When the initial uptake of SiH2I2 with no inhibitor on Cu(111) (bare) versus SiOCH, represented by methylated amorphous SiO$_{2}$ with 2.8 Si–CH$_{3}$ and 1.4 OH per nm² (P$_{prec}$ = 10 Pa) is calculated with transition-state theory on r2SCAN+rVV10 (no better than guessing on published processes) (remark: this method missed its lab check on sticking probabilities; first steps on ideal surfaces, not a film's selectivity; one patch of a glass that a learned potential made; the slab may have a lower form; this approach missed its lab check on selectivity; uptake on Cu(111) may be too high), the log10 of the ratio of the uptake rate on Cu(111) to that on SiOCH at 250 °C is 9.4, the log10 of the ratio of the uptake rate on Cu(111) to that on SiOCH at 400 °C is 8.5 and the log10 of the ratio of the uptake rate on Cu(111) to that on SiOCH at 550 °C is 8.0.